Calculated properties

CaMn₂NAs in Cmcm / optB88-vdW / computed E_gap 0.00 eV